Simulation summary

Compound & Symmetry & Method & Remark & Result \\
\hline
Ga$_{2}$InNAs$_{2}$ & P3m1, trigonal & PET-OMAD-S (machine-learned potential) & - & bulk elastic modulus 72 GPa \\
MgCaNH & C2, monoclinic & PBEsol & doubtful: it includes the strain energy of another functional's geometry & ΔE$_{f}$ -0.73 eV/atom \\
CrMoWN$_{3}$ & R32, rhombohedral & SevenNet-l3i5 (machine-learned potential) & - & bulk elastic modulus 314 GPa \\
Ge$_{9}$Si$_{5}$ & R3m, rhombohedral & GFN1-xTB (tight binding) & doubtful: the gap is so narrow that the bands may be inverted & harmonic mean of the directional hole effective masses 0.117 m0 \\